crystal  space group  case  theory  remark  result
shorted Hf0.5Zr0.5O2-based FeCAP (Pca21 phase, (001) orientation) with CoSi2(001) electrodes terminated by silicon  -  8 cation planes thick, ordered alloy, fluorite-type CoSi2 strained to fit the film, abrupt single-domain model, polarization counted from cubic fluorite, with 1/2 O removed for each outermost cation at its top interface, polarized toward the top interface  r2SCAN+rVV10  not checked against measurements; the electrode is strained by up to 5.1%; includes any change in the interface's reconstruction  uncorrected reaction energy for oxygen loss from the stoichiometric interface, referred to O2 at 0 K 4.84 eV per O removed
amorphous In-Zn mixed oxide with a molar In-to-Zn ratio of 1:1  -  Zn atom (neighbours O at 1.93, 1.97 and 2.06 Å; H at 1.70 Å; nearest metal Zn at 2.79 Å; 1.7 Å from the defect) at an O vacancy holding two H (charge +2; as one H on metal and a hydroxyl; the missing O was bonded to 2 In and 2 Zn; nearest metals Zn at 1.9 Å, In at 2.1 Å, Zn at 2.6 Å, In at 3.0 Å and In at 3.6 Å)  LAK ΔSCF on r2SCAN geometries  not checked against measurements; a learned potential made the glass; without the cell's charged background, about 0.2 eV higher per unit of positive charge  core-electron binding energy shift ΔCEBE of Zn 2p from the Zn mean in the defect-free film 0.21 eV
quartz (SiO2)  P3221  Ag incorporated on the Si sublattice (Ag_Si), net spin 2 μB at charge +1 and 1 μB at charge 0  HSE06  the same atoms are lower as another defect; such values missed their lab check  photoluminescence linewidth at 0 K for recombination of a conduction-band electron with the defect in charge state +1 0.54 eV
freestanding (010)-oriented ZrO2 thin film 2 cation layers thick, cut from the ferroelectric orthorhombic Pca2_1 phase  -  polar axis c, with 2 × (O replaced by 2 F) on each face per 27 Å² cell  HSE06 on r2SCAN+rVV10 geometries  not checked against measurements; it may have no barrier to the lower form; only metastable; the k-mesh can miss a band edge  energy from the valence band maximum to the vacuum level (average of both surfaces) 11.27 eV; χ (mean of both faces) 4.54 eV; calculated energy band gap (counting any surface states) 6.8 eV